Simulation summary

monoclinic Cs₄FeRuO₆ [C2, no. 5]; r2SCAN+U (remark: the magnetic order is undecided); net magnetic moment μ 0.33 μB/atom
CaNiCo2O6 [Cm]; r²SCAN; net magnetic moment μ 0.00 μB/atom
orthorhombic MgAg₃ [Pmmn, no. 59]; r²SCAN; net magnetic moment μ 0.00 μB/atom
tetragonal BaHg₃Po₄ [I4̄2m, no. 121]; r2SCAN+rVV10; net magnetic moment μ 0.00 μB/atom